Computed values

a-Al₂O₃/La₃Ta interface by r2SCAN with HSE06 band edges (remark: a learned potential made the glass; doubtful) → Schottky barrier to the valence band 4.93 eV
cubic CdS(110) covered by orthorhombic SrH₂(001) by r2SCAN+rVV10 → work of separation (WoS) 0.768 J m-2, d_min (film–substrate) 1.87 Å, potential step due to the interface dipole -1.74 eV
orthorhombic CaB₂O₄(001) covered by hexagonal AuSn(101̄0) by r2SCAN+rVV10 → d_min (film–substrate) 2.28 Å, potential step due to the interface dipole 1.10 eV
single-layer PtSe₂ contacted by NbSe₂ by r2SCAN+rVV10 → work of adhesion W_adh for rigid separation 0.303 J m-2, vertical distance between the monolayer and the surface 3.27 Å, contact work function 5.77 eV, vacuum level with the sheet relative to that without it -0.334 eV
cubic CaTe(100) covered by cubic PbSe(100), fit 2 by r2SCAN+rVV10 → work of separation (WoS) 0.386 J m-2, d_min (film–substrate) 3.20 Å, potential step due to the interface dipole 0.166 eV
monoclinic ordered Ba₃Sb₀.₅P₁.₅ [P2₁/m, no. 11] by r2SCAN+rVV10 → V/N 39.8 Å³/atom
I41/amd Sn(100) on P42/mnm MoO2(100), fit 2 by r2SCAN+rVV10 → work of separation (WoS) 0.758 J m-2, d_min (film–substrate) 2.15 Å, V_CPD -2.14 eV
rhombohedral CdCN₂(011̄2)/tetragonal Ba₄As₂O(001) stack, fit 2 by r2SCAN+rVV10 with HSE06 band edges → VBM of CdCN₂ relative to Ba₄As₂O -0.809 eV, CBM of CdCN₂ relative to Ba₄As₂O 1.66 eV